DFT results

Ge5Te2S8 in I-4, (110) slab by DFT-r2SCAN -> specific surface energy 0.47 J m-2
CoAl3O6 in R3, (0001) surface, no spin by DFT-r2SCAN (remark: may be polar) -> specific surface energy 2.16 J m-2
chalcopyrite LiGaTe2, (102) slab by r2SCAN+rVV10 -> specific surface energy 0.46 J m-2
Zn2ScTi2TaO10 in Pbcm, (102) slab by DFT-r2SCAN -> specific surface energy 0.88 J m-2
Gd3Ni2B2N3 in I4/mmm, (001) surface by DFT-r2SCAN -> specific surface energy 1.11 J m-2
Ta3AuC2 in P-3m1, (0001) slab by DFT-r2SCAN -> specific surface energy 1.10 J m-2
Ba3AuI5 in P-6m2, (11-21) slab by r2SCAN+rVV10 -> specific surface energy 0.35 J m-2
Ni2Zn3Si in Fd-3m, (100) slab, spin-paired calculation by DFT-r2SCAN -> specific surface energy 1.49 J m-2
TaNbO5 in Pnma, (201) slab by DFT-r2SCAN (remark: perhaps lowered by a distortion) -> specific surface energy 0.58 J m-2
Zr4MoRuC2N2 in Pmma, (001) slab by DFT-r2SCAN -> specific surface energy 1.33 J m-2
MnHfN2 in Pna21, (110) slab by DFT-r2SCAN (remark: may be polar) -> specific surface energy 1.65 J m-2
TaNb38O40 in P1, (1-10) slab by DFT-r2SCAN -> specific surface energy 1.68 J m-2